A random solid solution of GeSeS in No. 122 was studied in r2SCAN+rVV10, where its heat of formation equals -0.3 eV atom⁻¹.
A random alloy of Sc0.5V0.5Ni2Sn in Fm-3m was studied in r²SCAN, where its heat of formation equals -0.4 eV atom⁻¹.
Ag2Cu5 in No. 12 was studied in r²SCAN, where its heat of formation equals 0.1 eV atom⁻¹.
Within r²SCAN, marcasite-type ruthenium diarsenide is found to have a heat of formation of -0.5 eV atom⁻¹.
GeO8Sr6 in No. 225 was studied in r²SCAN, where its heat of formation equals -2.7 eV atom⁻¹.
Within r2SCAN+rVV10, a random solid solution of PbxMg1−xSe (x = 0.622) in No. 225 is found to have a heat of formation of -0.9 eV atom⁻¹.
Within r2SCAN+rVV10, ordered GeSe0.25S0.75 in No. 2 is found to have a heat of formation of -0.3 eV atom⁻¹.
Within r2SCAN+rVV10, RhOF in Pmmn is found to have a heat of formation of -1.3 eV atom⁻¹.
O8Sr2Ti3 in No. 12 was studied in r²SCAN, where its heat of formation equals -3.4 eV atom⁻¹.
Within r2SCAN+U, Ca2V3O8 in C2/m is found to have a heat of formation of -2.8 eV atom⁻¹.
Ga2O6Ti7 in No. 12 was studied in r²SCAN, where its heat of formation equals -2.4 eV atom⁻¹.
Within r2SCAN+rVV10, a random alloy of W0.65Pt0.35Se2 in P63/mmc (remark: The cell didn't keep the structure that is given, since its atoms moved up to 1.4 Å from their sites, so its values are those of a distorted form) is found to have a heat of formation of -0.4 eV atom⁻¹.
Within r2SCAN+rVV10, GaSiSe3 in P-31m is found to have a heat of formation of -0.5 eV atom⁻¹.
A random solid solution of AlxB1−xP (x = 0.923) in No. 216 was studied in r²SCAN, where its heat of formation equals -0.7 eV atom⁻¹.
A random solid solution of Nb2Al0.5In0.5C in No. 194 was studied in r²SCAN, where its heat of formation equals -0.5 eV atom⁻¹.
Within r2SCAN+rVV10, AlBaCaCu in No. 160 is found to have a heat of formation of -0.1 eV atom⁻¹.